Simulation summary

Calculations on HfCl4 adsorbed on a full inhibitor layer of benzaldehyde (bound by benzaldehyde → C7H5O* + ½ H2; 2.0 per nm²) on bare tungsten(110) (1.48 nm² of surface per supercell) with r²SCAN+rVV10 (remark: the inhibitors move aside, over an unknown barrier) yield a minimum Cl(molecule)–W(surface) distance of 2.64 Å, a shortest distance from the molecule's Hf to an inhibitor's O of 2.03 Å, a height of the precursor's Hf relative to the undisturbed layer's topmost non-H atom of 1.5 Å and a net QTAIM (Bader) charge of the adsorbed species of -0.09 e.